Simulation summary

PET-MAD-S 1.6 (machine-learned potential) predicts that In3AuCa3Si2 (P-62m) has a K0 of 57 GPa.

MACE-MPA-0 (machine-learned potential) gives Ni12VSb3 (P4/mmm) a K0 of 169 GPa.